Within r2SCAN meta-GGA, an O atom (bonded to 2 Ga and 1 Zn; 3.86 Å from the defect) at interstitial H (charge -1; as a hydroxyl; nearest metals Zn at 2.6 Å, In at 2.8 Å, Ga at 2.9 Å, Ga at 2.9 Å and In at 3.1 Å) in low-density amorphous InGaZnO4 (5.53 g/cm³) (remark: such values missed their lab check; a learned potential made the glass; it may ionize in a larger cell; metals trap two of the electrons, and in HSE06 such forms are almost never as stable as charge +1; the sign means little, as η is near 1) is found to have a ¹⁷O QCC (C_Q) of -5.54 MHz and a quadrupole asymmetry parameter η of 0.94.